| Formula | Symmetry | Case | Method | Remark | Electron effective mass [mₑ] |
|---|---|---|---|---|---|
| Ga₂CS | R3m, rhombohedral | - | r2SCAN meta-GGA | - | 0.33 |
| ordered Cs₀.₅Rb₀.₅Na₂BO₃ | Pmm2, orthorhombic | - | DFT (PBE) | - | 0.44 |
| La₄N₃H₂F | P2/m, monoclinic | - | DFT (PBEsol) | doubtful | 0.56 |
| ordered Sc₀.₅In₀.₅N | P2/m, monoclinic | - | DFT (PBEsol) | - | 0.42 |
| Cd2I3Cl | R-3m | sheet, 2 layers | r²SCAN+D3(BJ) | - | 0.44 |
| Li₃VS₄ | P-43m, cubic | - | LAK | - | 2.27 |
| Li₂CuMo₂O₈ | P-1, triclinic | - | DFT (PBE) | - | 1.54 |
| GaAl₅Sb₅As | Pm, monoclinic | - | mBJ | - | 0.14 |
| Zn₆Ga₂AlBN₈ | P1, triclinic | - | SCAN | - | 0.25 |
| BaPbF₂ClI | Pm, monoclinic | - | DFT (PBEsol) | - | 0.81 |
| BiSbSe₂Te | R3m, rhombohedral | - | PBEsol+D3(BJ) | - | 0.12 |
| In6Se5S | Cm | - | PBE+D3 | - | 0.07 |